{"formula": "La3BiNSe", "sg": "P21/m", "xc": "r2SCAN+rVV10", "reflectivity (450 nm) [%]": 31, "reflectivity (550 nm) [%]": 30, "reflectivity (633 nm) [%]": 30, "reflectivity (650 nm) [%]": 30}
{"formula": "Y8As3PSe4", "sg": "R-3m", "xc": "DFT (r2SCAN)", "reflectivity (450 nm) [%]": 25, "reflectivity (550 nm) [%]": 19, "reflectivity (633 nm) [%]": 8, "reflectivity (650 nm) [%]": 7}
{"formula": "PbAu2Sr2", "sg": "Cmmm, No. 65", "xc": "DFT (r2SCAN)", "reflectivity (450 nm) [%]": 44, "reflectivity (550 nm) [%]": 44, "reflectivity (633 nm) [%]": 50, "reflectivity (650 nm) [%]": 53}
{"formula": "Al2Ga4La", "sg": "Immm, No. 71", "xc": "DFT (r2SCAN)", "reflectivity (450 nm) [%]": 59, "reflectivity (550 nm) [%]": 63, "reflectivity (633 nm) [%]": 63, "reflectivity (650 nm) [%]": 63}
{"formula": "In6Sr", "sg": "P4/nbm, No. 125", "xc": "DFT (r2SCAN)", "reflectivity (450 nm) [%]": 71, "reflectivity (550 nm) [%]": 70, "reflectivity (633 nm) [%]": 69, "reflectivity (650 nm) [%]": 69}
{"formula": "SnZn4Au3Ba2", "sg": "P-4m2, No. 115", "xc": "DFT (r2SCAN)", "reflectivity (450 nm) [%]": 62, "reflectivity (550 nm) [%]": 63, "reflectivity (633 nm) [%]": 65, "reflectivity (650 nm) [%]": 65}
{"formula": "AuGe2", "sg": "Pnnm", "xc": "DFT (r2SCAN)", "reflectivity (450 nm) [%]": 66, "reflectivity (550 nm) [%]": 60, "reflectivity (633 nm) [%]": 59, "reflectivity (650 nm) [%]": 59}
{"formula": "CuRh2Y3", "sg": "P-3m1, No. 164", "xc": "DFT (r2SCAN)", "reflectivity (450 nm) [%]": 38, "reflectivity (550 nm) [%]": 44, "reflectivity (633 nm) [%]": 55, "reflectivity (650 nm) [%]": 56}
{"formula": "Al12Mg16Sc", "sg": "I-43m, No. 217", "xc": "DFT (r2SCAN)", "reflectivity (450 nm) [%]": 82, "reflectivity (550 nm) [%]": 82, "reflectivity (633 nm) [%]": 82, "reflectivity (650 nm) [%]": 82}
{"formula": "Ag4BaF12", "sg": "Im-3m, No. 229", "xc": "DFT (r2SCAN)", "reflectivity (450 nm) [%]": 56, "reflectivity (550 nm) [%]": 82, "reflectivity (633 nm) [%]": 81, "reflectivity (650 nm) [%]": 81}
{"formula": "AlGaRuNi", "sg": "F-43m, No. 216", "xc": "DFT (r2SCAN)", "reflectivity (450 nm) [%]": 43, "reflectivity (550 nm) [%]": 49, "reflectivity (633 nm) [%]": 49, "reflectivity (650 nm) [%]": 49}
{"formula": "SrCa3Pd8", "sg": "R3m", "xc": "DFT (r2SCAN)", "reflectivity (450 nm) [%]": 46, "reflectivity (550 nm) [%]": 58, "reflectivity (633 nm) [%]": 63, "reflectivity (650 nm) [%]": 63}
{"formula": "ScCa4S5", "sg": "I4/mmm, No. 139", "xc": "DFT (r2SCAN)", "reflectivity (450 nm) [%]": 14, "reflectivity (550 nm) [%]": 11, "reflectivity (633 nm) [%]": 9, "reflectivity (650 nm) [%]": 8}
{"formula": "Ag2RuSc3", "sg": "P4/mmm, No. 123", "xc": "DFT (r2SCAN)", "reflectivity (450 nm) [%]": 39, "reflectivity (550 nm) [%]": 45, "reflectivity (633 nm) [%]": 50, "reflectivity (650 nm) [%]": 50}
{"formula": "Mn2HoSi2", "sg": "I4/mmm, No. 139", "xc": "DFT (r2SCAN)", "reflectivity (450 nm) [%]": 47, "reflectivity (550 nm) [%]": 48, "reflectivity (633 nm) [%]": 50, "reflectivity (650 nm) [%]": 51}
{"formula": "Ga4Ir2RuCa", "sg": "R-3m, No. 166", "xc": "DFT (r2SCAN)", "reflectivity (450 nm) [%]": 49, "reflectivity (550 nm) [%]": 49, "reflectivity (633 nm) [%]": 52, "reflectivity (650 nm) [%]": 52}
{"formula": "AgAu12Zn3", "sg": "P4/mmm", "xc": "DFT (r2SCAN)", "reflectivity (450 nm) [%]": 49, "reflectivity (550 nm) [%]": 62, "reflectivity (633 nm) [%]": 85, "reflectivity (650 nm) [%]": 86}
{"formula": "PaCeN2", "sg": "R-3m, No. 166", "xc": "DFT (r2SCAN)", "reflectivity (450 nm) [%]": 24, "reflectivity (550 nm) [%]": 27, "reflectivity (633 nm) [%]": 38, "reflectivity (650 nm) [%]": 42}
{"formula": "Al2NbTi3", "sg": "P-3m1, No. 164", "xc": "DFT (r2SCAN)", "reflectivity (450 nm) [%]": 51, "reflectivity (550 nm) [%]": 54, "reflectivity (633 nm) [%]": 55, "reflectivity (650 nm) [%]": 55}
{"formula": "TlRu2Th2", "sg": "Cmmm, No. 65", "xc": "DFT (r2SCAN)", "reflectivity (450 nm) [%]": 53, "reflectivity (550 nm) [%]": 52, "reflectivity (633 nm) [%]": 51, "reflectivity (650 nm) [%]": 52}
{"formula": "MoW6Ta5", "sg": "Immm, No. 71", "xc": "DFT (r2SCAN)", "reflectivity (450 nm) [%]": 51, "reflectivity (550 nm) [%]": 51, "reflectivity (633 nm) [%]": 57, "reflectivity (650 nm) [%]": 59}
{"formula": "Au7Ag5", "sg": "C2/m, No. 12", "xc": "DFT (r2SCAN)", "reflectivity (450 nm) [%]": 39, "reflectivity (550 nm) [%]": 87, "reflectivity (633 nm) [%]": 93, "reflectivity (650 nm) [%]": 93}
{"formula": "PtTe2", "sg": "Cmcm", "xc": "r2SCAN+rVV10", "reflectivity (450 nm) [%]": 62, "reflectivity (550 nm) [%]": 64, "reflectivity (633 nm) [%]": 65, "reflectivity (650 nm) [%]": 66}
{"formula": "CuNiCa", "sg": "Cm, No. 8", "xc": "DFT (r2SCAN)", "reflectivity (450 nm) [%]": 53, "reflectivity (550 nm) [%]": 53, "reflectivity (633 nm) [%]": 57, "reflectivity (650 nm) [%]": 57}
{"formula": "Pt3Y2Si5", "sg": "Ibam, No. 72", "xc": "DFT (r2SCAN)", "reflectivity (450 nm) [%]": 47, "reflectivity (550 nm) [%]": 46, "reflectivity (633 nm) [%]": 48, "reflectivity (650 nm) [%]": 48}
{"formula": "TaTi2Te6", "sg": "C2/m, No. 12", "xc": "r2SCAN+rVV10", "reflectivity (450 nm) [%]": 34, "reflectivity (550 nm) [%]": 32, "reflectivity (633 nm) [%]": 35, "reflectivity (650 nm) [%]": 37}
{"formula": "AlCu", "sg": "P212121, No. 19", "xc": "DFT (r2SCAN)", "reflectivity (450 nm) [%]": 74, "reflectivity (550 nm) [%]": 75, "reflectivity (633 nm) [%]": 74, "reflectivity (650 nm) [%]": 74}
{"formula": "SrPd8P2", "sg": "C2/m", "xc": "DFT (r2SCAN)", "reflectivity (450 nm) [%]": 53, "reflectivity (550 nm) [%]": 56, "reflectivity (633 nm) [%]": 57, "reflectivity (650 nm) [%]": 57}
{"formula": "Mn2NiCuN", "sg": "P4/mmm", "xc": "DFT (r2SCAN)", "reflectivity (450 nm) [%]": 47, "reflectivity (550 nm) [%]": 48, "reflectivity (633 nm) [%]": 43, "reflectivity (650 nm) [%]": 43}
{"formula": "InCu4Hf", "sg": "F-43m, No. 216", "xc": "DFT (r2SCAN)", "reflectivity (450 nm) [%]": 62, "reflectivity (550 nm) [%]": 72, "reflectivity (633 nm) [%]": 72, "reflectivity (650 nm) [%]": 71}
{"formula": "AlRh2LaCa", "sg": "Imm2, No. 44", "xc": "DFT (r2SCAN)", "reflectivity (450 nm) [%]": 48, "reflectivity (550 nm) [%]": 46, "reflectivity (633 nm) [%]": 49, "reflectivity (650 nm) [%]": 49}
{"formula": "BaAg2GaS4", "sg": "I222", "xc": "DFT (r2SCAN)", "reflectivity (450 nm) [%]": 18, "reflectivity (550 nm) [%]": 13, "reflectivity (633 nm) [%]": 15, "reflectivity (650 nm) [%]": 15}